{"formula": "a-In-Ga-O (cation ratio In:Ga = 1:2)", "case": "Ga atom (bonded to 4 O; to 5 O without the defect; 2.37 Å from the defect) at an O vacancy holding one H (charge +1; as H on metal; the missing O was bonded to 1 In and 3 Ga; nearest metals Ga at 1.9 Å, Ga at 1.9 Å, Ga at 2.4 Å, In at 2.7 Å and Ga at 3.2 Å)", "xc": "r2SCAN", "remark": "not checked against measurements; a learned potential made the glass; without the cell's charged background, about 0.2 eV higher per unit of positive charge; with the core hole its sign may differ", "initial-state ΔBE(Ga 1s) vs. the Ga mean in the defect-free film [eV]": 0.42, "initial-state Ga 1s core-level binding energy shift relative to the same atom in the defect-free structure [eV]": 0.30}